Computed values

r²SCAN+rVV10 with HSE06 band edges gives the point defect Cd_Hg in Cd3HgTe4 [P-4m2] (in the growth that favours it most) an E_f(q = +2, EF = E_VBM) of 0.90 eV and an E_f(q = 0, EF = E_VBM) of -0.02 eV.